- monoclinic Ga2O3, sulfur-for-oxygen substitution next to an oxygen-site vacancy, charge +1, spin 1/2, on the O site with 3 Ga at a mean 1.91 Å and the O site with 3 Ga at a mean 1.91 Å, about C1 symmetry, nucleus: Ga with 5 O at 1.93 to 2.09 Å and 1 S at 2.37 Å, 4.5 Å from the atom with the most spin: r²SCAN on HSE06 geometries (remark: this charge is never the stable one; the isotropic part lacks core polarization; in a test radical the isotropic part was over 25% off the all-electron value) ⁶⁹Ga isotropic hyperfine coupling 133 MHz, dipolar hyperfine coupling T(⁶⁹Ga) (A∥ = A_iso + 2T) 4.22 MHz
- gallium nitride GaN, arsenic-for-nitrogen substitution next to an iron-for-gallium substitution, charge +2, spin 5/2, about Cs symmetry, nucleus: Ga with 4 N at 1.95 to 1.96 Å, 5.81 Å from the atom with the most spin: r²SCAN on HSE06 geometries (remark: a state with opposed spins is lower; not HSE06's ground state; not a gapped ground state in this method; the isotropic part lacks core polarization; in a test radical the isotropic part was over 25% off the all-electron value) ⁶⁹Ga isotropic hyperfine coupling -4.72 MHz, dipolar hyperfine coupling T(⁶⁹Ga) (A∥ = A_iso + 2T) 0.20 MHz